When silicon at the tin position in tetragonal rutile SnO2 (charge +1, spin 1/2, about C2v symmetry, nucleus: Sn with 6 O at 2.05 to 2.12 Å, 3.64 Å from the atom with the most spin, mean of 2 alike) is calculated with HSE (remark: the isotropic part lacks core polarization), the smallest-magnitude ¹¹⁹Sn A-tensor principal component is 14.8 MHz, the intermediate-magnitude principal value of the ¹¹⁹Sn hyperfine tensor is 16.3 MHz and the A(¹¹⁹Sn) principal value (largest in magnitude) is 16.4 MHz.